[PBEsol] S substituting for Cu at the coincidence interface of Al-terminated θ-CuAl2(001) with Ti(0001), one solute atom per 1.08 nm², matched at 3:15 surface cells, rotated by 15°, Ti strained by 0.1% and -3.6% (remark: not checked against measurements; an idealized interface, with no sites tried inside the Ti; the partner has distorted; the interface was relaxed in a higher electronic state; the solute relaxes over 1 Å off that site): segregation energy from its most stable form, off the lattice sites beside an empty Cu site, in bulk CuAl2 (negative if bound) (most stable site) = -2.48 eV
[r2SCAN+rVV10] ferroelectric orthorhombic (Pca2_1) Hf0.5Zr0.5O2(111) sandwiched between short-circuited Rh(111) electrodes, 6 cation planes thick, ordered alloy, fcc Rh strained to fit the film, abrupt single-domain model, polarization counted from cubic fluorite, with 1/2 N added for each outermost cation at its top interface, polarized toward the top interface, at the interface that the polarization points toward (remark: not checked against measurements): maximum protrusion of film oxygen beyond the film's outermost cations = 0.93 Å
[PBEsol (partly with r2SCAN force constants) + T-matrix and Boltzmann transport] 4H-carborundum, Cu substitutional on Si, 4H polytype, hexagonal (h) Si site, charge -2, 1 unpaired electron, no free-carrier scattering, 1e20 defects/cm³, averaged over directions (remark: the same calculation in r2SCAN missed its lab check on dopants that give free carriers; the defect's scattering is probably a little low; leaves out scattering by the defect's spin or reorientation; rough, as its electronic state depends on the k-points; sensitive to a small gap between the defect's levels): κ_lat at 300 K with boundary scattering (L = 20 nm) = 22.4 W m⁻¹ K⁻¹, κ_lat at 300 K with boundary scattering (L = 100 nm) = 42.8 W m⁻¹ K⁻¹, κ_lat at 300 K with boundary scattering (L = 1000 nm) = 67.9 W m⁻¹ K⁻¹
[rev-vdW-DF2] individual Fe atom on an uncovered AlN(10-10) substrate (remark: the same calculation in r2SCAN+rVV10 missed its lab check on metal adatoms): adatom binding energy relative to the free atom (negative = bound) = -2.538 eV
[r²SCAN] amorphous In-Ga-Zn oxide (In:Ga:Zn = 5:1:6), In atom (neighbours O at 2.11, 2.16, 2.17 and 2.21 Å; H at 1.77 Å; nearest metal Zn at 2.98 Å; 1.77 Å from the defect) at an O vacancy holding two H (charge 0; as two H on metals; the missing O was bonded to 1 In and 2 Zn; nearest metals Zn at 1.9 Å, In at 2.1 Å, Zn at 2.1 Å, Zn at 2.8 Å and Zn at 3.0 Å) (remark: not checked against measurements; a learned potential made the glass; includes a lasting rearrangement of the glass; with the core hole its sign may differ): initial-state ΔBE(In 1s) vs. the In mean in the defect-free film = 0.10 eV, change in the atom's initial-state In 1s binding energy on introducing the defect = 0.20 eV
[r²SCAN] amorphous Ga-Zn oxide (Ga:Zn = 2:1), Ga atom (bonded to 4 O; 3.08 Å from the defect) at an O vacancy holding one H (charge +1; as H on metal; the missing O was bonded to 2 Ga and 1 Zn; nearest metals Ga at 1.7 Å, Zn at 2.0 Å, Ga at 2.5 Å, Zn at 2.9 Å and Ga at 3.1 Å) (remark: such values missed their lab check; a learned potential made the glass; includes a lasting rearrangement of the glass; the sign means little, as η is near 1): ⁷¹Ga NMR quadrupolar coupling parameter C_Q = 10.1 MHz, EFG asymmetry parameter η = 0.99
[HSE06] HfZrO4 (hafnium zirconate) (space group Pc, #7), Sb substitutional on Hf, net spin 1 μB at charge -2 and 0 μB at charge -3, in a metastable form at charge -3 (remark: one charge is never the lowest (negative U); the same atoms are lower as another defect; the host also self-traps holes; such energies were too low in their lab check): vertical optical emission energy, defect to valence band, charge -3 before capture = 3.75 eV
[transition-state theory on RPBE//r2SCAN+rVV10] Ge(100)-2×1 with the dangling bond of every dimer atom saturated by one F, etch step (*Ge)2(*GeF)GeF + H2O(g) → (*Ge)2GeF(OH) + *GeHF (H2O breaking the Ge-Ge dimer bond), 1.28 nm² cell (remark: r2SCAN+rVV10 missed its lab check on barriers): log10 of the reaction rate per free site in s⁻¹ from the gas phase at 1 Torr and 25 °C = -7.9, log10 of the reaction rate per free site in s⁻¹ from the gas phase at 1 Torr and 250 °C = -3.6, log10 of the reaction rate per free site in s⁻¹ from the gas phase at 1 Torr and 600 °C = -1.2, log10 of the rate constant in s⁻¹ for reaction from the adsorbed state at 25 °C = 0.6
[r2SCAN ΔSCF on r2SCAN+rVV10 geometries] adsorbate-free Rh(111), F atom (in F4W; bonded to W; one of 4 alike) of the adsorbed product of the step WF5* → WF4* + F* (earlier: WF6 dissociates at its bond to F), coverage 1.01 per nm² (remark: not checked against measurements; the product may have lower forms): F 1s binding energy shift relative to F bonded to W in gas-phase WF6 (work function of the adsorbate-free surface added) = -3.71 eV, F 1s BE shift, initial-state part (adsorbate-free surface WF added, reference: F bonded to W in gas-phase WF6) = -1.12 eV, electronic relaxation part of the work-function-corrected fluorine 1s XPS shift vs. F attached to W in WF6 vapour (Φ of the adsorbate-free surface added) = -2.59 eV
[DD-RSH-CAM] ferroelectric LiTaO3 (space group R3c), Ag on Li's site: nearest-neighbour Ag–O distance, charge state +4 = 1.96 Å, Ag dopant offset from the lattice site at q = +4 = 0.32 Å, nearest-neighbour Ag–O distance, charge state +3 = 1.99 Å, Ag dopant offset from the lattice site at q = +3 = 0.26 Å, nearest-neighbour Ag–O distance, charge state +2 = 2.15 Å, Ag dopant offset from the lattice site at q = +2 = 0.16 Å
[r²SCAN] RuAl (ruthenium monoaluminide) (space group Pm-3m, #221), (110) cleavage through a layer of substitutional Si on Ru sites, 1.99 Si per nm² or 1 per 4 primitive cells of the plane, neutral cell, cut between atomic planes 2.11 Å apart, with Ru and Al outermost on both sides, with Si on the relaxed surface after cleaving (remark: r2SCAN probably overstates the clean faces' magnetism): WF (of the face with Si) = 4.71 eV
[ωB97M-V/C-PCM//B3LYP-D4] the aqueous cleavage of the Si-O bond of Si(OH)2-O in the ring Si(OH)2O(SiH2O)4 (a cluster model of SiO2) by H2PO4⁻, 3 further explicit waters, etchant at 1 mol/L, an alternative to the lowest path found, associative path (remark: this method missed its lab check): Gibbs free energy barrier at 25 °C (largest rise from the reactants or any preceding minimum) = 73.6 kJ/mol
[r2SCAN+rVV10] ferroelectric Pca2_1 HfO2(111) film sandwiched between Ru(0001) electrodes under short-circuit conditions, 6 cation planes thick, hcp Ru strained to fit the film, abrupt single-domain model, polarization counted from cubic fluorite, polarized from bottom to top, with one O vacancy just under cation plane 6 from the bottom (by its place in the cubic fluorite), on a site that is fourfold in the bulk, one per 45 Å², neutral cell, planes counted from the interface that the polarization points away from (remark: not checked against measurements; the vacancy moved to another sort of site, and these values are for that one): defect-induced band shift in cation layer 1 with respect to the Fermi level = -0.01 eV, defect-induced band shift in cation layer 2 with respect to the Fermi level = -0.03 eV, defect-induced band shift in cation layer 3 with respect to the Fermi level = -0.04 eV, defect-induced band shift in cation layer 4 with respect to the Fermi level = -0.05 eV, defect-induced band shift in cation layer 5 with respect to the Fermi level = -0.10 eV, defect-induced band shift in cation layer 6 with respect to the Fermi level = 0.07 eV
[HSE06] wurtzite gallium mononitride (space group P63mc, #186), pair made of a Mg substitutional on Ga and a B substitutional on Ga, charge 0, spin 1/2, about C1 symmetry, nucleus: Mg with 4 N at 2.03 to 2.13 Å, part of the defect, 3.81 Å from the atom with the most spin: ²⁵Mg nuclear quadrupole coupling constant = 4.76 MHz, EFG asymmetry parameter η = 0.47, atomic spin population (Voronoi partitioning) = 0.000 electrons
[DD-PBE0] H interstitial in amorphous In-Al-Zn-O (In:Al:Zn = 3:1:2), 154-atom sample no. 2 (remark: a learned potential made the glass; the activation energy is too high, to judge by measurements on In-Ga-Zn oxides): Em (long-range, from the deepest site), q = +1 = 1.49 eV
[r2SCAN+rVV10] zinc-blende ZnS(110), with one H2S for each top Zn, a third of them split into SH and H, band of the less bonded S-H stretch of hydrogen-bonded SH2 bonded to Zn (2 modes per cell) at the reacting site before the step S-H* + MoO2Cl2 → S-MoO2Cl* + HCl, 1.2 nm² cell: intensity-weighted centroid of the harmonic frequencies = 2447 cm-1, vibrational wavenumber in the harmonic approximation with hydrogen exchanged for deuterium = 1756 cm-1